Simulation summary

Si(100)-(2×1), with one F on each dimer atom, one impact of a neutral 25 eV Kr atom, incident along the normal, on a line that passes 1.31 Å from Si 2.5 Å below the top and 0.63 Å from Si 3.9 Å below the top, slab at 0 K, depths below the host's highest atom, negative above it
functional: r²SCAN molecular dynamics
remark: one trajectory, not a mean
depth of the projectile at t = 1.3 fs: -4.17 Å
depth of the projectile at t = 9.8 fs: -3.52 Å
depth of the projectile at t = 18.4 fs: -2.87 Å
depth of the projectile at t = 27.2 fs: -2.22 Å
depth of the projectile at t = 36.1 fs: -1.57 Å
depth of the projectile at t = 45.1 fs: -0.93 Å